Q: What does r2SCAN+rVV10 give for molybdenum (110) on niobium pentoxide (100)?
A: The interfacial distance is 1.39 Å.